## rhombohedral Ba2GaGePt6 (space group R-3m), neutral Ge antisite on the Pt site (Ge(Pt)), 30-atom cell
HISS results
density of electronic states g(E) within roughly 0.4 eV on either side of the Fermi level: 0.301 states/eV per atom

## hexagonal dihafnium sulfide (space group P6_3/mmc)
HSE06 results
density of electronic states g(E) within roughly 0.4 eV on either side of the Fermi level: 0.335 states/eV per atom

## CeCr4Mn3O12 (space group Im-3), neutral Cr-on-Mn antisite, 40-atom cell
HLE17 results
remark: not the ground state; doubtful
density of electronic states g(E) within roughly 0.4 eV on either side of the Fermi level: 0.186 states/eV per atom
spin polarisation near the Fermi level: 99.22 %
total magnetic moment per cell: 21 μB
maximum local spin moment: 3.987 μB

## D019 SnTi3 (space group P6_3/mmc), Mn dopant on a Sn site (Mn(Sn)), 16.7% Mn
HSE06 results
remark: doubtful: the cells may be in different spin or electronic states, so their differences needn't come from the stated change
density of electronic states g(E) within roughly 0.4 eV on either side of the Fermi level: 0.459 states/eV per atom

## monoclinic NbSi8Ta2W (space group P2/m), Hf dopant on a Ta site (Hf(Ta)) (site 2 of 2), 1 in 8
r²SCAN results
remark: doubtful
density of electronic states g(E) within roughly 0.4 eV on either side of the Fermi level: 0.243 states/eV per atom

## monoclinic Pt6Zn5Zr (space group C2/m), neutral Zn vacancy (V(Zn)) (site 3 of 3), 36-atom cell
HISS results
remark: doubtful
density of electronic states g(E) within roughly 0.4 eV on either side of the Fermi level: 0.202 states/eV per atom

## monoclinic Cu4W (space group Pm)
r²SCAN results
density of electronic states g(E) within roughly 0.4 eV on either side of the Fermi level: 0.568 states/eV per atom

## rhombohedral AlCZr2 (space group R-3m), neutral Al vacancy (V(Al)), 28-atom cell
HISS results
density of electronic states g(E) within roughly 0.4 eV on either side of the Fermi level: 0.297 states/eV per atom

## monoclinic Al5Co6Fe (space group C2/m), Hg dopant on an Al site (Hg(Al)) (site 3 of 3), 1 in 15
BEEF-vdW results
density of electronic states g(E) within roughly 0.4 eV on either side of the Fermi level: 0.509 states/eV per atom
spin polarisation near the Fermi level: 13.14 %
total magnetic moment per cell: 16.05 μB
maximum local spin moment: 2.766 μB

## monoclinic CoPd12Rh2 (space group C2/m)
r²SCAN results
remark: doubtful: the cells may be in different spin or electronic states, so their differences needn't come from the stated change
density of electronic states g(E) within roughly 0.4 eV on either side of the Fermi level: 1.151 states/eV per atom
mixing energy relative to RhPd4 and CoPd4 in the R-3m structure: -19.63 meV/atom

## tetragonal Pd5ScTe (space group P4/mmm), neutral Sc vacancy (V(Sc)), 28-atom cell
r²SCAN+rVV10 results
density of electronic states g(E) within roughly 0.4 eV on either side of the Fermi level: 0.344 states/eV per atom

## tetragonal La2SbTe3 (space group P4/nmm), neutral Te vacancy (V(Te)) (site 3 of 3), 24-atom cell
SG4 results
remark: doubtful
density of electronic states g(E) within roughly 0.4 eV on either side of the Fermi level: 0.285 states/eV per atom